Calculated properties

| crystal | space group | case | theory | remark | result |
|---|---|---|---|---|---|
| HfTe2 | R-3m | sheet, 1-layer slab | rev-vdW-DF2 | doubtful | work function 4.88 eV |
| LaMnSi | P4/nmm | neutral V(La) defect, supercell size: 24 atoms | PBEsol | - | density of states within about 0.4 eV of the Fermi level 0.905 states/eV per atom; spin polarisation near the Fermi level -36.17 %; net spin moment of the cell 15.26 μB; largest spin moment on one atom 1.877 μB |